Calculated properties

## Hg3BeS4 (I-42m, no. 121)
DFT (r2SCAN) results
incompressibility: 67 GPa

## Mg3Ag2(001) surface (I4/mmm, no. 139), slab: large
RPBE results
adsorption energy of atomic hydrogen at the GGA-RPBE level: 0.07 eV
E_ads of CO (RPBE): -0.35 eV
RPBE adsorption energy of H relative to that of CO: 0.42 eV

## CsBiSiS4 (P2_1/c, no. 14)
HSE06 with spin-orbit coupling results
HSE06 direct–fundamental gap difference including SOC: 0.09 eV
decrease in the HSE06 bandgap on including SOC: 0.51 eV

## C49 ZrSi2(010) surface
DFT (r2SCAN) results
surface energy per unit area: 1.8 J m-2